Relaxed structures from a DFT study of one impact of a neutral 25 eV Cl atom on fluorinated monoclinic HfO2(-111), with 18.3 F per nm²; incident along the normal, aimed at a point 0.1 Å from the highest Hf atom, on a line that passes 0.54 Å from F 1.8 Å above the top and 0.10 Å from Hf at the top

They can include metastable forms, forms that only their symmetry keeps from distorting, and reference structures, such as a clean host or a free molecule. Many lattices were held, and may come from another functional. Learned potentials proposed many of the starting structures, and made any amorphous part.

A slab after an impact (1 Cl, 47 F, 36 Hf and 48 O atoms), relaxed in r2SCAN with the first 45 atoms held:
132
Lattice="11.8704 0 0 -4.9449 11.0328 0 0 0 24.8" pbc="T T F"
F 9.338 1.95 2.002
F 3.736 5.632 2
F -1.868 9.308 2
F 6.496 1.331 2.55
F 0.893 5.012 2.549
F 7.156 8.689 2.55
F 2.478 2.905 2.79
F 8.741 6.584 2.793
F 3.136 10.257 2.793
F -0.059 2.375 2.91
F 6.208 6.051 2.912
F 0.603 9.726 2.913
F 7.902 3.656 3.112
F 2.297 7.333 3.113
F -3.308 11.009 3.113
F 10.588 0.273 3.436
F 4.982 3.952 3.436
F -0.624 7.63 3.437
O 4.238 0.622 3.831
Hf 9.644 2.478 3.787
O -1.368 4.301 3.831
Hf 4.039 6.155 3.787
O 4.898 7.978 3.832
Hf -1.566 9.832 3.787
Hf 6.326 0.195 4.047
Hf 0.721 3.875 4.045
Hf 6.986 7.552 4.046
Hf 3.796 2.488 4.232
Hf -1.809 6.166 4.234
Hf 4.457 9.844 4.234
F 8.348 0.873 4.5
F 2.743 4.551 4.499
F -2.862 8.229 4.502
Hf 0.484 0.349 4.714
Hf 6.749 4.027 4.713
Hf 1.144 7.705 4.713
F 1.806 2.053 4.871
O 5.873 2.157 4.941
F 8.072 5.729 4.874
O 0.267 5.835 4.941
F 2.467 9.407 4.875
O 6.533 9.512 4.942
O -0.677 2.062 5.205
O 5.588 5.74 5.205
O -0.017 9.419 5.206
O 8.5 3.222 5.433
O 2.897 6.913 5.446
O -2.712 10.591 5.458
O 3.809 2.886 6.185
O -1.784 6.6 6.17
O 4.465 10.251 6.202
O 6.627 0.204 6.542
O 0.99 3.89 6.481
O 7.262 7.579 6.514
O 0.219 0.261 6.822
O 6.48 3.902 6.809
O 0.875 7.611 6.831
Hf 5.498 1.979 7.142
Hf -0.132 5.666 7.134
Hf -0.287 2.325 7.247
O -1.426 4.097 7.245
Hf 6.142 9.353 7.155
O 4.211 0.434 7.311
Hf 5.97 5.992 7.262
O 4.874 7.768 7.308
Hf 0.403 9.685 7.341
O 9.631 1.676 7.499
Hf 8.531 3.437 7.459
O 4.003 5.366 7.465
Hf 2.918 7.149 7.501
O -1.556 9.051 7.513
Hf -2.663 10.832 7.512
Hf 2.781 3.804 7.73
Hf -2.82 7.485 7.715
Hf 8.403 0.068 7.822
O 8.018 5.505 7.93
O 1.753 1.867 8.006
O 2.452 9.171 8.056
O 7.257 1.882 8.431
O 1.613 5.568 8.361
O -3.929 9.302 8.374
O 4.496 2.95 8.678
O -1.227 6.477 8.696
O 5.106 10.197 8.722
O -0.229 2.749 9.287
O 5.924 6.038 9.321
O 0.5 10.027 9.365
O 2.553 0.088 9.647
O 8.843 3.7 9.588
O 3.236 7.267 9.601
O 8.551 7.266 9.781
O 2.379 3.642 9.882
Hf 7.71 5.437 9.994
O 3.037 10.886 10.036
F 0.143 0.153 10.081
Hf 1.46 1.819 10.068
F 0.68 7.397 10.057
F 6.242 8.473 10.245
Hf 2.105 9.031 10.186
F 5.382 1.359 10.437
O 9.75 1.49 10.483
F 6.489 3.647 10.453
O -1.491 8.95 10.541
Hf 7.701 1.835 10.617
F -0.147 5.034 10.558
Hf 1.971 5.669 10.605
Hf -3.559 9.281 10.62
Hf -1.419 3.344 10.839
Hf 4.374 3.311 10.755
Hf -1.343 7.028 10.773
Hf 5.188 10.61 10.869
O 3.965 5.232 11.007
Hf 4.902 6.985 11.014
Hf -0.72 10.738 11.116
F 4.019 8.957 11.237
F 3.087 1.814 11.426
F 9.433 5.319 11.399
F 0.222 2.372 11.717
F 6.732 6.054 11.651
F 2.373 7.29 11.803
F 0.97 9.577 11.759
F 8.778 3.074 12.033
F -3.057 7.866 12.032
F 6.824 9.835 11.981
F -2.704 10.558 11.992
F 6.969 1.237 12.232
F 1.649 4.706 12.225
F -0.372 6.86 12.402
F 5.013 3.194 12.535
F 4.504 0.163 12.922
F 4.94 7.256 12.879
Cl 9.538 0.109 13.098
